DFT results

Formula & Space group & Case & Theory & Remark & Result \\
\hline
mitrofanovite Pt3Te4 & - & at 1 GPa & LAK & - & DOS within ~0.2 eV of EF 0.297 states/eV per atom \\
NiCuAl2 intermetallic & P4/mmm, No. 123 & +2% biaxial strain in the (001) plane, other dimensions held & DFT (LDA) & - & DOS within ~0.2 eV of EF 0.237 states/eV per atom; ⟨vF⟩ 9.132 10⁵ m/s; strain energy 9.879 meV per atom; mean in-plane stress (negative in compression) 6.509 GPa \\
ordered Hf0.5Zr0.5Ag4 & C2/m, No. 12 & - & DFT-PBEsol & - & DOS within ~0.2 eV of EF 0.425 states/eV per atom; G_Hill 36.49 GPa; Hill Young's modulus EH 99.56 GPa; VRH Poisson's ratio 0.364; longitudinal acoustic velocity (polycrystalline average) 3.983 km/s; transverse wave speed cT in a polycrystalline solid 1.840 km/s \\
magnesium tin mercury sulfide Mg2SnHg2S5 & R3m, No. 160 & at 12 GPa & BEEF-vdW & - & DOS within ~0.2 eV of EF 0.143 states/eV per atom \\
lanthanum nickel oxide LaNiO3 & R-3c, No. 167 & +3% biaxial strain in the (0001) plane & DFT-HSE06 & - & DOS within ~0.2 eV of EF 0.247 states/eV per atom; strain energy 20.15 meV per atom; mean in-plane stress (negative in compression) 9.460 GPa \\
Ag4Sn & C2/m & +1.2% biaxial strain in the (100) plane & DFT-r2SCAN & doubtful & DOS within ~0.2 eV of EF 0.244 states/eV per atom \\
2H-NbSe2 & P63/mmc & +4.5% uniaxial strain along [1-100], other dimensions held & HISS & - & DOS within ~0.2 eV of EF 0.798 states/eV per atom \\
AsSb5 & Cm, No. 8 & -2.4% biaxial strain in the (001) plane & rev-vdW-DF2 & - & DOS within ~0.2 eV of EF 0.173 states/eV per atom; strain energy 5.039 meV per atom; mean in-plane stress (negative in compression) -0.995 GPa \\
Pd2Se3 & R-3m & - & DFT-HSE06 & - & DOS within ~0.2 eV of EF 0.457 states/eV per atom \\
SrMg2Au2Sn2 intermetallic & R-3m, No. 166 & - & DFT (LDA) & - & DOS within ~0.2 eV of EF 0.240 states/eV per atom \\
Cr2Co3 & I4/mmm & - & DFT-PBEsol & - & DOS within ~0.2 eV of EF 1.185 states/eV per atom \\
tetragonal CrB & I41/amd & at 15 GPa & MVS & - & DOS within ~0.2 eV of EF 0.500 states/eV per atom \\